{"formula": "rhombohedral LaAlO3", "case": "Zn substitutional on Al, ground-state structure at each charge state q", "xc": "HSE06", "remark": "rough, as the host's stress is far from linear; not checked against measurements", "pressure dependence of the (+1/0) level above EV, d(ET − EV)/dP [meV/GPa]": 9, "∂(E_CBM − ε(+1/0))/∂P [meV/GPa]": -18}
{"formula": "alpha-quartz SiO2", "case": "Ga–C complex (Ga_Si–C_O), ground-state structure at each charge state q", "xc": "r2SCAN", "remark": "the pair may not be bound; depends on the cell's size; not checked against measurements", "pressure dependence of the (-1/-2) level above EV, d(ET − EV)/dP [meV/GPa]": -115, "∂(E_CBM − ε(-1/-2))/∂P [meV/GPa]": 209}